[r²SCAN+rVV10] uncovered (111) face of copper, surface Cu atom (bonded to 9 Cu, and to Hf of the adsorbate; 0.1 Å above the adsorbate-free surface's top heavy atom) beside intact adsorbed Hf(NEtMe)4, coverage 0.67 × 10¹⁴ cm⁻²: shortest bond length Cu-Cu = 2.47 Å, longest bond length Cu-Cu = 2.57 Å, bond length Cu-Hf (to the adsorbate) = 3.07 Å